{"formula": "polar orthorhombic (Pca21) Hf0.5Zr0.5O2 with Sc on 12.5% of the cation sites and Nb on 12.5% of the cation sites", "case": "stress-free, one quasi-random Hf12Zr12Sc4Nb4O64 cell, uniform polarization reversal with the polar and spacer layers swapping roles", "xc": "GGA-PBEsol", "remark": "not checked against measurements", "energy difference between the reversed and initial states at fixed dopant positions [meV per formula unit]": 2.0, "Ps along c (ΔP/2) [μC cm⁻²]": 55.3}
{"formula": "polar orthorhombic ZrO2 (space group Pca2_1) with 3.12% of the cations replaced by Al and 3.12% by Ta", "case": "σ = 0, one Zr30AlTaO64 SQS supercell, coherent polarization reversal with polar/spacer layer exchange", "xc": "r2SCAN+rVV10", "remark": "not checked against measurements", "energy difference between the reversed and initial states at fixed dopant positions [meV per formula unit]": -2.1, "Ps along c (ΔP/2) [μC cm⁻²]": 50.6}
{"formula": "Ti-alloyed polar Pca2₁ ZrO2 with Ti on 6.25% of cation sites", "case": "σ = 0, one Zr30Ti2O64 SQS supercell, coherent polarization reversal with polar/spacer layer exchange", "xc": "r2SCAN+rVV10", "remark": "not checked against measurements", "energy difference between the reversed and initial states at fixed dopant positions [meV per formula unit]": 0.0, "Ps along c (ΔP/2) [μC cm⁻²]": 52.4}
{"formula": "wz-AlN with La on 25% of all cation sites, added plane by plane to adjacent (0001) layers", "case": "zero stress, Al36La12N48 supercell, homogeneous polarization switching via the layered hexagonal phase", "xc": "DFT-LDA", "remark": "not checked against measurements", "energy difference between the reversed and initial states at fixed dopant positions [meV per formula unit]": 0.9, "Ps along c (ΔP/2) [μC cm⁻²]": 114.0}